{"compound": "InSbS3", "space_group": "Pnma", "method": "AMSET (on r2SCAN's bands)", "mobility of electrons in the photodiode [cm²/(V s)]": 30.1, "mobility of holes in the photodiode [cm²/(V s)]": 5.2}
{"compound": "KScW2O8", "space_group": "P-3m1", "method": "AMSET (on r2SCAN's bands)", "mobility of electrons in the photodiode [cm²/(V s)]": 10.5, "mobility of holes in the photodiode [cm²/(V s)]": 1.8}